[rev-vdW-DF2] reaction Ru(chd)* → Ru* + chd* on Ru(10-11), chd: 1,3-cyclohexadiene (remark: DFT didn't follow the whole path): Ru-C bond length in the transition state (breaking bond) = 3.21 Å, TS imaginary mode frequency with a frozen slab (absolute value) = 64 cm^-1, net atomic Bader charges summed over the adsorbate in the transition state = -0.36 e, ZPE(TS) − ZPE(reactant state) = -0.10 eV